First-principles data

In2Ga4P3Sb3 (P3m1, No. 156), neutral gallium-on-phosphorus antisite defect (next to 3 Ga and 1 In), 48-atom cell, from the pure elements by MACE-MPA-0 (machine-learned potential) => ΔEf 0.69 eV
HgP2 (P-3m1), neutral P vacancy, 27-atom cell, P-rich by r2SCAN+D3(BJ) => ΔEf 1.86 eV
WPt3 (Pmmn, No. 59), neutral tungsten-on-platinum antisite defect (site 2 of 2), 32-atom cell, W-rich by HSE06 hybrid DFT (remark: doubtful: it includes the strain energy of another functional's geometry) => ΔEf 0.22 eV
Cs4Cu2SbBi (Amm2, No. 38), neutral antimony-on-bismuth antisite defect, 32-atom cell, from the pure elements by r2SCAN meta-GGA => ΔEf -0.37 eV
Ba2MgAg2 (P4/mbm), neutral Mg vacancy, 30-atom cell, from the pure elements by DFT (PBEsol) => ΔEf 0.61 eV
YPt2Cu (P4/mmm, No. 123), neutral yttrium-on-copper antisite defect, 32-atom cell, from the pure elements by PET-MAD-S 1.6 (machine-learned potential) => ΔEf -0.17 eV
ordered Cd0.25Zn0.75S0.75Se0.25 (P3m1, No. 156), neutral zinc-on-cadmium antisite defect (next to 4 S), 48-atom cell, from the pure elements by MACE-MPA-0 (machine-learned potential) => ΔEf -0.48 eV
ordered Hf0.5Ti0.5CoCuAl (P-4m2, No. 115), neutral aluminum vacancy (8-fold site), 32-atom cell, from the pure elements by optPBE-vdW (remark: doubtful: it includes the strain energy of another functional's geometry) => ΔEf 2.93 eV
Y2ScAs2 (P4/mbm, No. 127), neutral arsenic self-interstitial, 30-atom cell, from the pure elements by AM05 (remark: doubtful: it includes the strain energy of another functional's geometry) => ΔEf -1.47 eV
Si3Ge2Sn (I-4m2, No. 119), neutral silicon vacancy (next to 2 Ge and 2 Si), 30-atom cell, from the pure elements by PET-MAD-S 1.6 (machine-learned potential) (remark: doubtful: a label or description may not fit the structure that was computed) => ΔEf 1.29 eV
Hf4TiS10 (P-3m1), neutral S vacancy (site 3 of 5), 45-atom cell, from the pure elements by MACE-MPA-0+D3(BJ) (machine-learned potential) => ΔEf 3.61 eV
Mo3Co2PtAl2 (Pm, No. 6), neutral aluminum-on-platinum antisite defect, 32-atom cell, from the pure elements by DFT-LDA (remark: doubtful: it includes the strain energy of another functional's geometry) => ΔEf 0.98 eV
MgPtPdAg (Pmmm, No. 47), neutral silver-on-platinum antisite defect, 32-atom cell, from the pure elements by HSE06 hybrid DFT (remark: doubtful: it includes the strain energy of another functional's geometry) => ΔEf 0.38 eV
Cd2Zn3S5 (Cm), neutral Cd vacancy (site 1 of 2), 30-atom cell, from the pure elements by DFT-LDA (remark: doubtful: it includes the strain energy of another functional's geometry) => ΔEf 4.00 eV
Sr2Zn7In (P-4m2), neutral Zn vacancy (site 1 of 5), 30-atom cell, from the pure elements by r2SCAN meta-GGA => ΔEf 0.99 eV
CaHfAg2Sb4 (P4mm, No. 99), neutral calcium self-interstitial, 32-atom cell, from the pure elements by PET-OMat-S (machine-learned potential) => ΔEf 0.80 eV